At the DFT-LDA level, a substitutional niobium impurity at the tantalum site (site 1 of 2) in C<sub>5</sub>MoSi<sub>2</sub>Ta<sub>2</sub> in P3m1, trigonal (x_Nb = 12.5%) shows a DOS within ~0.4 eV of E<sub>F</sub> of 0.435 states/eV per atom.

According to OFR2, Y3Ru2In in P4/mmm has a DOS within ~0.4 eV of E<sub>F</sub> of 0.538 states/eV per atom.

At the DFT (PBEsol) level, the (100) surface of In5P2As3 in C2 (14.2 Å film) shows an electron affinity (EA) of 4.03 eV.

According to r2SCAN+rVV10, neutral antisite scandium on the palladium sublattice (site 3 of 5) in Pd<sub>14</sub>ScV in P4/mmm, tetragonal (32-atom supercell, referenced to the pure elements) (remark: doubtful: it includes the strain energy of another functional's geometry) has a defect formation energy of -3.16 eV.